rubidium hydride (RbH) in R3m, No. 160 (constrained to the CsH lattice) was studied in DFT-PBEsol, where its lowest optical phonon at the zone centre (negative if imaginary) equals 33.01 cm⁻¹, its mean electronic relative permittivity equals 2.834, its long-wavelength refractive index (mean over directions) equals 1.683 and its birefringence (extraordinary less ordinary index) equals 0.020. Within DFT-PBEsol, Co3Ni in Pmmm, No. 47 is found to have a lowest optical phonon at the zone centre (negative if imaginary) of 149.9 cm⁻¹. Within DFT-r2SCAN, CuPt-ordered AlInP2 in R3m, No. 160 ((0001)-plane biaxial strain: -2%) is found to have a lowest optical phonon at the zone centre (negative if imaginary) of 80.34 cm⁻¹, a mean lattice thermal conductivity at 300 K of 44.55 W/(m K), a lattice thermal conductivity across the c axis at 300 K of 49.15 W/(m K), a lattice thermal conductivity along the c axis at 300 K of 35.37 W/(m K) and a mean lattice thermal conductivity at 300 K with a single isotope of each element of 44.75 W/(m K). Within PET-MAD-S 1.6 (machine-learned potential), barium thioaluminate (BaAl2S4) in I422, No. 97 is found to have a lowest optical phonon at the zone centre (negative if imaginary) of 58.41 cm⁻¹, a mean lattice thermal conductivity at 300 K of 3.774 W/(m K), a lattice thermal conductivity across the c axis at 300 K of 1.805 W/(m K), a lattice thermal conductivity along the c axis at 300 K of 7.713 W/(m K) and a mean lattice thermal conductivity at 300 K with a single isotope of each element of 3.800 W/(m K). Within DFT-PBEsol, Ga5Sb3Se3 in Pmm2, No. 25 is found to have a lowest optical phonon at the zone centre (negative if imaginary) of 35.71 cm⁻¹. Within DFT-r2SCAN, SnGa2Mg4Ba in P4/mmm, No. 123 is found to have a lowest optical phonon at the zone centre (negative if imaginary) of 82.92 cm⁻¹. Experimentally, unstrained CaF2 (Fm-3m) has a thermal conductivity of 10 W/(m K) (300 K) and a thermal conductivity of 9.7 W/(m K) (Kodak Irtran 3). Within DFT-PBEsol, calcium fluoride (CaF2) in Fm-3m, No. 225 (-0.75% strain applied along the [111] axis) is found to have a lowest optical phonon at the zone centre (negative if imaginary) of 252.4 cm⁻¹, a mean lattice thermal conductivity at 300 K of 9.694 W/(m K), a lattice thermal conductivity across the c axis at 300 K of 9.520 W/(m K), a lattice thermal conductivity along the c axis at 300 K of 10.04 W/(m K) and a mean lattice thermal conductivity at 300 K with a single isotope of each element of 9.742 W/(m K). Within PET-OMat-S (machine-learned potential), Ca2Rh3Al in R-3m is found to have a lowest optical phonon at the zone centre (negative if imaginary) of 86.24 cm⁻¹.